DFT results

Q: What does r2SCAN+rVV10 give for the band of the antisymmetric Si-O stretch of O bonded to two Si and Y (one mode per cell) at the reacting site before the step Y-O-H* + HfCl4 → Y-O-HfCl3* + HCl (earlier: YCp3 binds at O-H and loses Cp as CpH, then H2O replaces the grafted group's Cp with OH, releasing CpH (twice)) on low-cristobalite SiO2(101) (single-silanol coverage: 4.9 nm⁻²) (1.6 nm² cell) (remark: not checked against measurements; one OH had gained or lost an atom beforehand, which the equation doesn't show; noisy force constants)?
A: The IR band intensity per simulation cell (electric field along the surface normal) is 2.4 km/mol.

Q: What does r2SCAN+rVV10 give for the band of the bend of GeH bonded to Ge and two Si (2 modes per cell) at the reacting site after the step BH3(g) → BH2* + H* (at two bonded surface atoms (bare Ge and bare Ge)) on otherwise hydrogen-terminated Si(110) surface (1.3 nm² cell) (remark: not checked against measurements; the product may have lower forms)?
A: The IR band intensity per simulation cell (electric field along the surface normal) is 0.0 km/mol.

Task: estimate the DFT-PBEsol result for the band of the N-N stretch of NH2 bonded to N (one mode per cell) at the reacting site after the step N-MoF5* + N2H4 → N-MoF4(NHNH2)* + HF (earlier: MoF6 binds at N-H and loses F as HF; one surface proton had also moved) on β-Si3N4(0001) surface terminated with 6.0 NH2 and 6.0 NH per nm² (1.5 nm² cell) (remark: not checked against measurements; the product may have lower forms).
Answer: IR band intensity per simulation cell (electric field along the surface normal) 15 km/mol